Computed values

MACE-MPA-0 (machine-learned potential) predicts that La2CdMoO6 in R-3 (-3% biaxial strain in the (0001) plane, other dimensions held) has a strain energy of 27.87 meV atom⁻¹ and an average in-plane normal stress (+ tensile, − compressive) of -11.27 GPa.

In the lab, AlCu (body-centered orthorhombic) shows a density of 5.13 g/cm³. DFT (PBEsol) gives AlCu in Pm-3m a volumetric mass density of 5.808 g cm⁻³, an average nearest-neighbor distance ⟨dNN⟩ of 2.562 angstrom, a lattice parameter a of 2.958 angstrom and a d_min(Cu–any atom) of 2.562 angstrom.